{"formula": "hexagonal Mo2TaB6", "sg": "P6/mmm", "xc": "DFT (LDA)", "density of states within about 0.2 eV of the Fermi level [states/eV per atom]": 0.486}
{"formula": "hexagonal WSi", "sg": "P-6m2", "xc": "DFT (PBE)", "density of states within about 0.2 eV of the Fermi level [states/eV per atom]": 0.324, "mean Fermi velocity [10⁵ m/s]": 4.872, "Drude plasma energy (mean over directions) [eV]": 3.771, "Drude plasma energy (in the basal plane) [eV]": 3.408, "Drude plasma energy (along c) [eV]": 4.408, "resistivity times mean free path, ρλ (mean over directions) [10⁻¹⁶ Ω m²]": 18.23}
{"formula": "monoclinic CuAgCo2", "sg": "P2/m", "xc": "DFT (PBEsol)", "density of states within about 0.2 eV of the Fermi level [states/eV per atom]": 1.059, "mean Fermi velocity [10⁵ m/s]": 2.946, "spin polarisation near the Fermi level [%]": -69.53, "largest spin moment on one atom [μB]": 1.668}
{"formula": "CuScO2", "sg": "P4/mmm", "xc": "DFT (r2SCAN)", "density of states within about 0.2 eV of the Fermi level [states/eV per atom]": 0.299, "mean Fermi velocity [10⁵ m/s]": 5.225}
{"formula": "orthorhombic Pb4Au", "sg": "Ccce", "case": "cell parameters taken from AuSn4", "xc": "PBEsol+D3(BJ)", "density of states within about 0.2 eV of the Fermi level [states/eV per atom]": 0.463}
{"formula": "trigonal Co3Ru2Mo", "sg": "P3m1", "xc": "DFT (PBE)", "density of states within about 0.2 eV of the Fermi level [states/eV per atom]": 1.112, "spin polarisation near the Fermi level [%]": -6.83, "largest spin moment on one atom [μB]": 1.348}
{"formula": "rhombohedral Al4C2Ge", "sg": "R3m", "case": "P = 16 GPa", "xc": "DFT (PBEsol)", "density of states within about 0.2 eV of the Fermi level [states/eV per atom]": 0.349}
{"formula": "TiNbS4", "sg": "Cmmm", "xc": "DFT (PBE)", "density of states within about 0.2 eV of the Fermi level [states/eV per atom]": 0.486}